When fluorine at the coincidence-lattice interface of aluminum (111) with the titanium-terminated (111) face of TiN (interfacial solute density of one atom per 0.90 nm², 13:12 surface cells in coincidence at 16.1°, TiN side strained by -1.7% and -1.7%) is calculated with RPBE (remark: the same calculation in r2SCAN missed its lab check; an idealized interface, with no sites tried inside the TiN; the conductor would break within itself first; the fracture surfaces are metastable), the Rice-Wang strengthening energy per solute atom (positive = strengthening, negative = embrittling), solute remaining on the Al surface is -1.11 eV.

We ran RPBE//rev-vdW-DF2 on MoO2(acac)2 adsorbed on Mo(110) precovered with 14.3 Al per nm² (1.75 nm² cell, acac: acetylacetonate) (remark: the same calculation in rev-vdW-DF2 missed its lab check on clean surfaces) and found that its chemisorption or physisorption energy (negative if bound) is -2.19 eV.

When an Al atom (in CH3AlClO3; bonded to C and Cl, and to 2 O of the surface) of the adsorbed product of the step O-AlMeCl* + O3 → O-AlCl(CH2-OOOH)* (earlier: AlMe2Cl monomer binds at O-H and loses Me as CH4) on (101)-oriented α-cristobalite SiO2 with a single-silanol surface concentration of 4.9 × 10¹⁴ cm⁻² (coverage = 0.61/nm2) is calculated with PBEsol ΔSCF on r2SCAN+rVV10 geometries (remark: its lab check passed, but had no case like this; its calibration, in a metal, may not carry over; the product may have lower forms), the binding energy E_b of the aluminum 2p3/2 level with respect to the vacuum level of the surface without adsorbates (calibrated to one measured line) is 80.04 eV.

When an O atom (bonded to 1 In and 3 Zn; 3.33 Å from the defect) at an O vacancy holding two H (charge +2; as one H on metal and a hydroxyl; the missing O was bonded to 2 In and 1 Zn; nearest metals Zn at 1.9 Å, In at 2.0 Å, In at 2.0 Å, In at 3.2 Å and Zn at 3.9 Å) in amorphous In-Zn-O with In:Zn = 1:2 is calculated with LAK on r2SCAN geometries (remark: such values missed their lab check; a learned potential made the glass), the ¹⁷O QCC (C_Q) is 2.32 MHz.

When the gas-phase dissociation Se(NH2)(NHtBu) → Se(NH2) + NHtBu is calculated with PBE0-D3(BJ)//ωB97X-D3(BJ) (remark: not checked against measurements), the bond cleavage energy at 0 K is 2.11 eV.

When Hf(cyclo[CCHCHCHCH])CpCl adsorbed on Hf/N-terminated HfN(100) is calculated with r2SCAN+rVV10//rev-vdW-DF2 (remark: the same calculation in rev-vdW-DF2 missed its lab check), the energy of formation from Hf(s), CH4(g), HCl(g) and H2(g) is 6.60 eV.

We ran RPBE//r2SCAN+rVV10 on the etch step (*Ge)(*GeH)GeI2 + HI(g) → (*Ge)GeI3 + *GeH2 (HI breaking the Ge-Ge chain bond; once the site has reacted with 1 HI) on H-covered Ge(110) with one adatom bound to each topmost Ge (cell area 1.36 nm²) (remark: r2SCAN+rVV10 missed its lab check on barriers; a higher saddle may lie on the way; a lower path may exist; other bonds change too; the saddle covers only a later part of the step) and found that its energy barrier from the adsorbed reactants to the transition state is 0.30 eV, its transition-state energy relative to the separated reactants is 0.39 eV and its effective barrier (largest energy rise from an earlier to a later state along the pathway) is 0.39 eV.

When Sc+P co-substituted HfO2 with the tetragonal P42/nmc structure (cation-site fractions: 3.12% Sc, 3.12% P) (zero external stress, random alloy modelled by one Hf30ScPO64 SQS) is calculated with r2SCAN+rVV10, the mass density ρ is 10.167 g/cc.